Computed values

NiOs2Ir2 (I4/mmm) by r2SCAN meta-GGA => average volume per atom 13 Å^3/atom
LiLuSn (F-43m) by r2SCAN meta-GGA => average volume per atom 27 Å^3/atom
AgBiOBr<sub>2</sub> (P4/nmm) by r²SCAN+rVV10 => average volume per atom 22 Å^3/atom
Li2FeGaO4 (Pc) by r²SCAN+U => average volume per atom 11 Å^3/atom
Cs4MgBiP (R3m) by DFT (PBE) => average volume per atom 54 Å^3/atom
Li<sub>5</sub>Ga<sub>2</sub>Al<sub>3</sub>O<sub>10</sub> (R3m) by r2SCAN meta-GGA => average volume per atom 8 Å^3/atom
BiBrCl<sub>2</sub> (Pnma) by r²SCAN+D4 => average volume per atom 29 Å^3/atom
KCu<sub>2</sub>NbS<sub>4</sub> (Ama2) by r²SCAN+rVV10 => average volume per atom 23 Å^3/atom